First-principles data

Crystal  Space group  Case  Method  Remark  Surface energy [J m-2]
hexagonal intermetallic YNi5 (11-21)  P6/mmm  -  DFT-r2SCAN  -  2.06
monoclinic yttrium platinum sulfide Y6PtS5 (131)  C2/m  -  DFT-r2SCAN  -  0.81
monoclinic sodium bismuth oxide Na3BiO4 (010)  P2/c  -  DFT-r2SCAN  -  0.69
hexagonal Tb (0001)  P6_3/mmc  -  r2SCAN+rVV10  -  1.21
rhombohedral F6SbTl (12-32)  R-3m  -  r2SCAN+rVV10  perhaps lowered by a distortion  0.21
K2GeAs2  Ibam  (110) surface  r2SCAN+rVV10  -  0.33
LaAgIn5  P4/mmm  (111) surface  r2SCAN+rVV10  -  0.82
Ca3Au2Bi  Pnma  (001) surface  r2SCAN+rVV10  -  0.75